First-principles data

ZrS2 (zirconium(IV) sulfide) (Pa-3) | GFN1-xTB (tight binding) | energy relative to the P42/nmc phase: -36.83 meV/atom